HfO₂ (space group Pca2₁), complex of magnesium replacing hafnium and titanium replacing hafnium, global-minimum configuration found for each charge state / HSE06 (remark: the pair may not be bound; not checked against measurements) / relaxation volume ΔV_rel of the -3 charge state, Fermi energy at the valence band edge 3.6 Å^3 / relaxation volume of the defect with charge -3, electron chemical potential at the CBM -0.6 Å^3